## Ru(0001), with a quarter layer of O in hcp hollows (2×2), Br atom (in Br3Ti; bonded to Ti, and to Ru of the surface) of reacted TiBr4 (split into Br3Ti (on O and Ru) and Br (on Ru)), coverage 0.99 per nm²
PBEsol ΔSCF on r²SCAN+rVV10 geometries results
remark: its lab check passed, but had no case like this; other products may be lower
Br 3d5/2 BE (vs. EF, one-point calibration to experiment): 69.05 eV